- cubic TbMg (Pm-3m): DFT-r2SCAN ΔHf -0.11 eV per atom
- Y4SbTe2Se (P2/m): r2SCAN+rVV10 ΔHf -1.66 eV per atom
- orthorhombic Ti2IrZn (Cmcm): DFT-r2SCAN ΔHf -0.59 eV per atom
- Ba2Pt3AgGa4 (P-4m2): DFT-r2SCAN ΔHf -0.74 eV per atom